Formula  Symmetry  Method  m_h* (harmonic average over directions) [m_0]
monoclinic SrBiS2Cl  C2/m  WC  2.552